First-principles data

Formula & Space group & System & Method & Remark & Result & lab value \\
\hline
CdSiP2 & I-42d, #122 & substitutional Mn on the Cd site (MnCd), 1/10 substitution & HLE17 & - & net spin moment of the cell 5.004 μB; largest spin moment on one atom 4.415 μB & - \\
Mo6GaSi & Pm-3, #200 & substitutional Al on the Si site (AlSi), 1/4 substitution & DFT (r2SCAN) & - & substitution energy 0.31 eV & - \\
Cd7Se3Te4 & R3m, #160 & substitutional As on the Te site (AsTe) (site 1 of 4), 1/12 substitution & r2SCAN+D4 & doubtful & computed widest gap near the Fermi level 0.386 eV & - \\
X1-La2SiO5 & - & substitutional Ba on the La site (BaLa) (7-fold site), 1/8 substitution & DFT (PBEsol) & - & net spin moment of the cell 1 μB; largest spin moment on one atom 0.252 μB & - \\
LaYRh4Si4 & Cmmm, #65 & substitutional Ni on the Si site (NiSi) (site 1 of 2), 1/12 substitution & DFT (r2SCAN) & - & lattice constant a 5.783 Å; lattice constant b 5.781 Å; lattice constant c 10.14 Å; mean distance from the doped site to its 5 nearest neighbours 2.475 Å; change in volume per atom -0.062 % & - \\
Ni4InSn6(100) slab & I-42m, #121 & film thickness 10.1 Å & hybrid DFT (HSE06) & - & computed band gap 0.00 eV & - \\
PbSnS2 & P21/c & - & hybrid DFT (HSE06) & - & computed band gap 1.51 eV & PbSnS2 (Pnma): optical gap 1.05 eV \\
orthorhombic BiFeO3(100) slab & - & film thickness 8.3 Å & hybrid DFT (HSE06) & not the ground state & surface energy 0.65 J/m² & - \\
ZrPd2Ag & P4/mmm & (110) surface, 4.8 Å film & hybrid DFT (HSE06) & - & density of states within about 0.2 eV of the Fermi level 0.336 states/eV per atom & - \\
LaAg2Si2 & I4/mmm & (100) surface, 6.4 Å film & r2SCAN+D3(BJ)+SOC & - & surface energy 1.65 J/m² & - \\
SrCr2As2 & I4/mmm, #139 & neutral Cr on the As site (CrAs), simulation box of 25 atoms & DFT (PBEsol) & not the ground state; doubtful & density of states within about 0.4 eV of the Fermi level 0.912 states/eV per atom; spin polarisation near the Fermi level 7.61 %; net spin moment of the cell 13.55 μB; largest spin moment on one atom 2.206 μB & - \\
Mg4Pt2InAl & P-6m2, #187 & substitutional Zn on the In site (ZnIn), 1/4 substitution & hybrid DFT (HSE06) & doubtful: it includes the strain energy of another functional's geometry & substitution energy 0.04 eV & - \\
Sc5Co & C2/m, #12 & - & WC & - & density of states within about 0.2 eV of the Fermi level 1.341 states/eV per atom & - \\
ZnInAsSe & R3m & Cd substituting for Zn, 1 in 7 & DFT (PBEsol) & - & substitution energy 0.03 eV & - \\
Sc6BiO12 & R-3 & neutral Ar interstitial, 38-atom cell & DFT (PBEsol) & doubtful: a reported test of magnetic order or of stability may not show what is said of it & density of states within about 0.4 eV of the Fermi level 0.002 states/eV per atom & - \\
Ge3SeTe2 & P3m1, #156 & substitutional P on the Se site (PSe), 1/4 substitution & DFT (r2SCAN) & - & computed widest gap near the Fermi level 0.266 eV; computed gap between filled and empty levels 0.000 eV & - \\
Na2CdGe2S6 & Cc, #9 & - & PBEsol0 & - & computed widest gap near the Fermi level 4.048 eV; computed gap between filled and empty levels 4.048 eV & - \\
Cu7GaSi2(100) slab & I4/mmm, #139 & film thickness 7.9 Å & DFT (PBEsol) & - & density of states within about 0.2 eV of the Fermi level 0.349 states/eV per atom & - \\
double perovskite Ca2NiWO6 & - & substitutional Mn on the Ni site (MnNi), 1/4 substitution & DFT (r2SCAN) & - & net spin moment of the cell 11 μB; largest spin moment on one atom 4.219 μB & - \\
NaHgF3 & R3c, #161 & - & DFT (r2SCAN) & - & formation energy -2.13 eV per atom & - \\
CsKCl2F2 & I4mm, #107 & neutral Cs vacancy (VCs), simulation box of 30 atoms & DFT (PBEsol) & - & net spin moment of the cell 1 μB; largest spin moment on one atom 0.071 μB & - \\
TaWS3Se & Pm, #6 & - & HISS & - & density of states within about 0.4 eV of the Fermi level 0.278 states/eV per atom & - \\
Ba3LaAu4 & P4/mmm & neutral Au-on-La antisite, 32-atom cell, from the pure elements & hybrid DFT (HSE06) & doubtful: it includes the strain energy of another functional's geometry & formation energy 1.62 eV & - \\
Ti4CrPd3 & P4/mmm, #123 & neutral Pd vacancy (VPd) (13-fold site), 32-atom cell, μi = μi(pure element) & DFT (r2SCAN) & - & formation energy 2.34 eV & - \\
CsNaTe(100) slab & P4/nmm, #129 & film thickness 7.9 Å & DFT (PBEsol) & - & ionization energy 3.84 eV & - \\
fluorite-type PtIn2 & - & substitutional Hf on the Pt site (HfPt), 1/8 substitution & DFT (r2SCAN) & - & lattice constant a 6.473 Å; mean distance from the doped site to its 8 nearest neighbours 2.936 Å; change in volume per atom 3.284 % & - \\
V4Ni2P3(010) slab & Amm2, #38 & film thickness 20.9 Å & DFT (PBEsol) & - & mean distance to the nearest neighbour 2.301 Å; distance between the film's outermost nuclei 19.48 Å; shortest distance between two atoms 2.181 Å & - \\
Sr2CaO3 & Fddd, #70 & substitutional Na on the Ca site (NaCa), 1/4 substitution & MACE-MPA-0 (machine-learned potential) & - & substitution energy 3.50 eV & - \\
Hf5RhSb2(101) slab & I4/mcm, #140 & film thickness 4.9 Å & hybrid DFT (HSE06) & - & computed band gap 0.00 eV & - \\
RbKC2O2 & Cmcm & - & DFT (r2SCAN) & doubtful: the cell and its end members may not have kept one structure & energy of mixing from KCO and RbCO in the I4/mmm structure 6.758 meV/atom & - \\
HfPt2Au & P4/mmm, #123 & - & OFR2 & doubtful: it includes the strain energy of another functional's geometry & formation energy -0.85 eV per atom & - \\
HfZr2N(100) slab & Cmc21, #36 & film thickness 4.8 Å & DFT (PBEsol) & - & density of states within about 0.2 eV of the Fermi level 1.005 states/eV per atom & - \\